First-principles data

Compound, Symmetry, System, Functional, Remark, Result
baddeleyite-type HfO2, -, "Tc on Hf's site, charge -1, spin 1, about C1 symmetry, nucleus: Hf with 7 O at 2.04 to 2.25 Å, 3.39 Å from the atom with the most spin", PBEsol on HSE06 geometries, hardly checked against measurements for such a metal; the isotropic part lacks core polarization, isotropic ¹⁷⁷Hf hyperfine coupling a 7.06 MHz; axial ¹⁷⁷Hf hyperfine coupling b (A∥ = a + 2b) 0.35 MHz
clean rutile SnO2 (110) surface, -, "ordered monolayer of the phosphonic acid C11H25O4P (R-PO(OH)2 → RPO3H* + H*, R = 11-hydroxyundecyl, H* on a surface anion), surface density 4.66 molecules per nm², 2 in each cell", rev-vdW-DF2, "not checked against measurements; sensitive to the slab's thickness; not every molecule is bonded to the surface; a proton has passed between the heads, so the equation gives their average form", "reaction energy per molecule (from the uncoated surface and the gas, negative if favourable) -3.53 eV; reaction energy per area (from the uncoated surface and the gas, negative if favourable) -16.5 eV/nm²"
HfZrO4 (HZO), Pc, "La–Ta defect pair (La(Hf)–Ta(Hf)), polar orthorhombic phase, Hf and Zr in alternate (001) planes, charge -1, spin 1/2, about C1 symmetry, nucleus: O with 1 Hf at 2.12 Å, 2 Zr at 2.15 to 2.23 Å and 1 Ta at 2.23 Å, 2.23 Å from the atom with the most spin", HSE, -, isotropic ¹⁷O hyperfine coupling a 0.01 MHz; axial ¹⁷O hyperfine coupling b (A∥ = a + 2b) -3.29 MHz; quadrupole coupling eQVzz/h of ¹⁷O -0.70 MHz; field-gradient asymmetry η 0.63; net spin on the atom (in its Voronoi cell) 0.034 electrons; net p spin on the atom (in its PAW sphere) 0.008 electrons
gaseous Ge(SH)2, -, name: bis(sulfanyl)germanium, binary-encounter-Bethe (BEB) theory on G0W0 levels//ωB97X-D3(BJ), not checked against measurements, total electron-impact ionization cross section at 10 eV 0.200 Å²; total electron-impact ionization cross section at 12 eV 1.30 Å²; total electron-impact ionization cross section at 15 eV 3.42 Å²; total electron-impact ionization cross section at 20 eV 6.63 Å²; total electron-impact ionization cross section at 30 eV 10.4 Å²; total electron-impact ionization cross section at 50 eV 12.6 Å²
a-In–Ga–Zn–O with cation ratio In:Ga:Zn = 2:1:2, -, "O atom (neighbours Ga at 1.91 Å (which has 3 O), Ga at 1.98 Å (5 O), Zn at 2.03 Å (4 O), In at 2.29 Å (6 O); 2.97 Å from the defect) at an O vacancy (charge 0; the missing O was bonded to 1 In, 1 Ga and 1 Zn; nearest metals Ga at 1.6 Å, In at 1.6 Å, Zn at 2.0 Å, In at 3.3 Å and Zn at 3.4 Å)", r²SCAN with a full core hole, such values missed their lab check; a learned potential made the glass, shift of the onset of the O K-edge absorption (relative to the same atom without the defect) -0.79 eV; shift of the centroid of the O K-edge absorption (relative to the same atom without the defect) 0.07 eV
cuprite cuprous oxide, -, Pt interstitial (Pt(i)), HSE, a lower state may be missing; a further charge may be stable; this method missed its lab check, only stable charge 0.00 e
Al3As4In, P-43m, "Si interstitial (Si(i)), ordered alloy", HSE, a charge may not be stable; a lower state may be missing; a further charge may be stable; this method missed its lab check, lowest stable charge -2 e
interstitial H near the interface of HfO2 on In-terminated InAs(001), -, "6.2 Å into the InAs from interface 1, the upper cation-terminated (001) face of InAs against HfO2, bonded to 1 As at charge +1, bonded to 1 In at charge -1", HSE, one site in one model; shallow levels aren't counted, stable charge across the gap of InAs 1 e
ferroelectric Pca2_1 Hf0.5Zr0.5O2(001) film sandwiched between Ta-terminated TaN(111) electrodes under short-circuit conditions, -, "8-cation-layer single-domain film, chemically ordered alloy, rock-salt TaN electrodes strained to match it, abrupt interfaces, polarization relative to cubic fluorite, F-enriched top interface (1/2 atom added per outermost cation), polarized toward the top electrode", RPBE on r²SCAN+rVV10 geometries, not checked against measurements; an electrode reconstructed, out-of-plane electric field in the film (negative if it opposes the polarization) -0.8 MV/cm
Rh (rhodium), Fm-3m, "(5 5 -1) surface plane, stepped surface with (110) terraces, unreconstructed", LDA on rescaled PBEsol geometries, not checked against measurements, work function 5.04 eV
reaction H2* → 2 H* on Al-terminated RuAl(100) precovered with 3.7 N(CH3)2 per nm², -, slab cell with a surface area of 1.07 nm², harmonic transition-state theory on rev-vdW-DF2, this method missed its lab check on clean surfaces' barriers; the layer has a lower arrangement that the search missed; counts from the reactant's rearranged layer, "log10 of the backward rate constant in s⁻¹ (300 °C, per site at unit coverages) 1.3; log10 of the reaction probability per collision from the gas (300 °C, if the layer doesn't block it) -9.4"
tellurium-doped GaAlAs2 (P-4m2) containing 6.8×10²⁰ cm⁻³ of substitutional Te_As (3.12% of that sublattice), -, "chemically ordered alloy, periodic neutral impurities, r2SCAN lattice of the undoped host, spin-orbit coupling neglected", r²SCAN, the same calculation in HSE06 missed its lab check, calculated change in the band gap (undoped host with as many electrons in jellium) -0.003 eV
SiO2 on Si0.75Ge0.25(001) biaxially strained to the Si lattice constant, -, Ge atom (bonded to 3 Si at 2.42 to 2.59 Å and 1 Ge at 2.43 Å; 3.6 Å from the defect's centre; 6.5 Å into the Si0.75Ge0.25 from the other interface) at a Si vacancy (charge -1; spin moment 1 μB; 8.9 Å into the Si0.75Ge0.25 from the interface) in a stack, PBEsol ΔSCF on HSE06 geometries, atoms' shifts narrowly missed their lab check; one small model of the interface; the alloy is an ordered stand-in, initial-state part of the Ge 2p shift (relative to the same atom without the defect) -0.38 eV; final-state (screening) part of the Ge 2p shift (relative to the same atom without the defect) -0.10 eV
NbP (niobium phosphide), I4_1md, "isolated 1.84 nm thick (100) slab, 11-layer slab at 300 K, current in the [010] direction", RPBE on rescaled r²SCAN geometries, not checked against measurements; functionals differ widely on its moments; very sensitive to the Fermi level; another spin state competes, ballistic conductance per width (Fermi level shifted by -0.2 eV) 7.58 G₀/nm; ballistic conductance per width (Fermi level shifted by -0.1 eV) 6.25 G₀/nm; ballistic conductance per width (Fermi level shifted by +0.1 eV) 4.76 G₀/nm; ballistic conductance per width (Fermi level shifted by +0.2 eV) 4.81 G₀/nm
the reaction HI* + O* → OH* + I* on Al/Cu-terminated θ-CuAl2(101), -, -, harmonic transition-state theory on optB88-vdW//rev-vdW-DF2, the same calculation in rev-vdW-DF2 missed its lab check on barriers, "log10 of the forward rate constant in s⁻¹ (200 °C, per site at unit coverages) 10.4; log10 of the forward rate constant in s⁻¹ (300 °C, per site at unit coverages) 10.6; log10 of the forward rate constant in s⁻¹ (400 °C, per site at unit coverages) 10.8; log10 of the backward rate constant in s⁻¹ (300 °C, per site at unit coverages) 4.7"
α-Ga2O3 (R-3c) with a 6.25% Hf fraction on the Ga sublattice (2.6×10²¹ cm⁻³), -, "periodic dopants in charge state q = 0, undoped lattice parameters from r2SCAN, w/o SOC", TASK on r²SCAN geometries, the same calculation in HSE06 missed its lab check, optical effective mass along c (undoped host with as many electrons in rigid bands) 0.567 m_e; optical effective mass perpendicular to c (undoped host with as many electrons in rigid bands) 0.526 m_e
"hydroxylated wurtzite ZnO(0001), with 5.6 bridging OH per nm²", -, "surface O atom (bonded to H and 2 Zn; donating an H bond to O; 0.1 Å above the adsorbate-free surface's top heavy atom) beside intact adsorbed H2O, coverage 0.92 per nm²", HSE06 ΔSCF on r²SCAN+rVV10 geometries, the slab has an unscreened polarization field; the slab's own field lowers the top's lines by roughly 0.2 eV against the substrate's; a bond of the surface opens, "core-level O 1s binding energy (from the vacuum level of the adsorbate-free surface, calibrated to one measured line) 533.73 eV; core-level O 1s binding-energy shift (relative to the substrate's own line) 0.61 eV"
hydroxylated (101) face of α-cristobalite SiO2 with 4.9 OH nm⁻² present as single silanols, -, "band of the twist of CH2 bonded to C and O (mixed with the rock of CH3 bonded to C; one mode per cell) at the reacting site after the step O-H* + SiMe3(OEt) → O-SiMe2(OEt)* + CH4, 1.6 nm² per periodic cell", GGA-PBEsol, not checked against measurements; the product may have lower forms, "infrared intensity (per cell, field normal to the surface) 0.1 km/mol"
bilayer of HfSSe (S-Hf-Se from the bottom) on GaSe sliding from AbbA BaC to AbbA CbA stacking, -, "registry given bottom first, anions in caps, strained to a shared lattice constant a", optB86b-vdW, not checked against measurements, lattice constant 3.720 Å; change in the electrostatic potential step (vacuum above minus below) 22.7 mV; switchable 2D polarization (half the magnitude of the change in the vertical dipole per area) 0.101 pC/m
4H-SiC, P63mc, "C on Si's site next to Mg on Si's site, 4H polytype, charge +1, spin 3/2, on the hexagonal site of Si and the quasi-cubic site of Si, about Cs symmetry, nucleus: C with 3 Si at 1.86 Å and 1 Mg at 2.24 Å, 5.23 Å from the atom with the most spin", r²SCAN on HSE06 geometries, -, net spin on the atom (in its Voronoi cell) 0.373 electrons
amorphous Ga-Zn mixed oxide with a molar Ga-to-Zn ratio of 1:2, -, "O atom (bonded to 1 Ga and 3 Zn at 1.86 to 2.06 Å), no defects, quench #3", r²SCAN with semicore states, such values missed their lab check; a learned potential made the glass, quadrupole coupling C_Q of ¹⁷O -2.73 MHz
"Ge(100)-(2×1), with one OH and one H on each dimer, and every OH on the same side of the row", -, "surface Ge atom (bonded to H and 3 Ge; 1.6 Å below the adsorbate-free surface's top heavy atom) beside reacted SiH2I2 (split into H3IO2Si (with H2O2 from the slab, with no bond to the surface), H (on Ge) and I (on Ge)), coverage 0.78 per nm²", r²SCAN+rVV10, other products may be lower, bond length Ge-H 1.53 Å; shortest bond length Ge-Ge 2.44 Å; longest bond length Ge-Ge 2.48 Å
"GaAs(110), with one OH on each top Ga and one H on each top As", -, "band of the rock of CH3 bonded to Si (the highest in wavenumber of 3 such; 3 modes per cell) at the reacting site after the step O-H* + SiMe3(NMe2) → O-SiMe3* + HNMe2, 1.4 nm² cell", r²SCAN+rVV10, not checked against measurements; the product may have lower forms, "infrared intensity (per cell, field normal to the surface) 15 km/mol"
a-In–Ga–Zn–O with cation ratio In:Ga:Zn = 1:1:2, -, "O atom (bonded to 1 In, 1 Ga and 1 Zn; 3.09 Å from the defect) at an O vacancy (charge 0; the missing O was bonded to 2 In and 1 Ga; nearest metals Ga at 1.5 Å, In at 1.7 Å, In at 2.2 Å, Ga at 3.3 Å and Ga at 3.5 Å)", HSE06 on r²SCAN geometries, such values missed their lab check; a learned potential made the glass, quadrupole coupling C_Q of ¹⁷O 5.24 MHz
a-In–Ga–Zn–O with cation ratio In:Ga:Zn = 1:4:1, -, "Ga atom (bonded to 5 O; 2.77 Å from the defect) at interstitial H (charge +1; as a hydroxyl; nearest metals Ga at 2.4 Å, Ga at 2.4 Å, Ga at 2.8 Å, Zn at 3.0 Å and Ga at 3.1 Å)", r²SCAN, "not checked against measurements; a learned potential made the glass; without the cell's charged background, about 0.2 eV higher per unit of positive charge; with the core hole its sign may differ", initial-state Ga 1s binding-energy shift (relative to its element's mean in the defect-free film) -0.05 eV; initial-state Ga 1s binding-energy shift (relative to the same atom without the defect) 0.11 eV
β-Si3N4(0001) with 6.0 NH2 and 6.0 NH per nm², -, "band of the scissor of NH2 bonded to Si (6 modes per cell) at the reacting site before the step N-H* + HfBr4 → N-HfBr3* + HBr, 1.5 nm² cell", GGA-PBEsol, "not checked against measurements; rough, from few k-points", "infrared intensity (per cell, summed over both in-plane directions) 41 km/mol"
clean Mo(110), -, "N atom (in C3H11AlN; bonded to 3 C and Al) of reacted AlH3(NMe3) (split into C3H11AlN (on Mo) and H (on Mo)), surface coverage 0.89 nm⁻²", PBEsol ΔSCF on r²SCAN+rVV10 geometries, "its lab check passed, but had no case like this; other products may be lower; the hole is probably overscreened in this small cell", "core-level N 1s binding energy (from the Fermi level, calibrated to one measured line) 402.13 eV"
reconstructed OH-terminated amorphous InGaZnO4 after addition of HCl at 3.4 per nm², -, "recoil ejection of ZnCl from the surface, ZnCl with 2 Zn-O bonds to the surface given a translational kick straight out along the normal, its Zn starting 1.08 Å under the highest atom, in a 1.16 nm² cell at 0 K", r²SCAN molecular dynamics, "not checked against measurements; may be off, as the trajectory didn't conserve energy well; a learned potential made the glass; the threshold for a recoil of one of its atoms alone could be quite different", threshold recoil energy (at which the Zn leaves as ZnCl(OH)) 4.98 eV
"near-interfacial V_O in an amorphous HfO2/Al2O3 bilayer, both layers amorphous", -, at a depth of 1.9 Å in amorphous HfO2 from interface 1, r²SCAN, one site in one model; a metastable level in HSE06; the same calculation in HSE06 missed its lab check, transition level above valence band of amorphous HfO2 (+1/0) 3.24 eV
the aqueous cleavage of the Nb-O bond of NbO(OH)2-ONbO(OH)2 (a cluster model of Nb2O5) by F⁻, -, "3 further explicit waters, etchant at 1 mol/L, a path on which the metal first binds the new group", ωB97M-V/SMD//B3LYP-D4, "this method missed its lab check; rough, as its top isn't a saddle; the metal has fewer neighbors than in many solids, so may react far more easily than its film; the metal may hold too few waters; ωB97M-V's barriers on metals are below measured ones; forms with a further bridge, which can be much lower, were left out", gas-phase electronic part of the Gibbs energy barrier at 25 °C 104.4 kJ/mol; continuum solvation part of the Gibbs energy barrier at 25 °C -60.8 kJ/mol; zero-point part of the Gibbs energy barrier at 25 °C -2.3 kJ/mol; thermal enthalpy part of the Gibbs energy barrier at 25 °C -2.5 kJ/mol; entropic (-TΔS) part of the Gibbs energy barrier at 25 °C 4.2 kJ/mol
aqueous cleavage of the Si-O bond of Si(OH)2-O in the ring Si(OH)2O(SiH2O)3 (a cluster model of SiO2) by F⁻ with NH4⁺, -, "extra explicit H2O: 3, etchant: 1 mol/L, preassociated, mechanism: associative", LC-ωPBE-D3(BJ)/SMD//B3LYP-D4, this method missed its lab check; the change with temperature is unreliable, "log10 of the Eyring rate per bond in s⁻¹ (80 °C, 1 mol/L of preassociated etchant) 1.2"
the reaction AlH(CH3)2* → Al(CH3)2* + H* on Al-terminated Al3Ta(110) precovered with 3.6 N(CH3)2 per nm², -, 1.4 nm² cell, harmonic transition-state theory on rev-vdW-DF2, this method missed its lab check on clean surfaces' barriers, "log10 of the forward rate constant in s⁻¹ (200 °C) 8.8; log10 of the forward rate constant in s⁻¹ (300 °C) 9.6; log10 of the forward rate constant in s⁻¹ (400 °C) 10.2; log10 of the reaction probability per collision from the gas (300 °C, if the layer doesn't block it) -1.6"